η-carbide CFe6W6 (110), W2Fe3C termination above Fe and, on the other side, Fe termination above 2 W; r2SCAN meta-GGA; average surface energy 3.20 J/m²; azimuthally averaged mean surface stress (tensile > 0) 2.6 N/m
LaNi2P2 (I4/mmm, #139), neutral La vacancy, La-rich conditions; r2SCAN meta-GGA; unrelaxed E_form 4.62 eV; change in total magnetic moment 0.0 μB
O10UV3 (100) (P-1, #2), 2 O termination above O, from the bulk band edges; HSE06 hybrid DFT; conduction band minimum below the vacuum level 5.00 eV
Al6Fe (110) (Cmcm, #63), Al termination above 2 Al; r2SCAN meta-GGA; surface energy σ 1.40 J/m²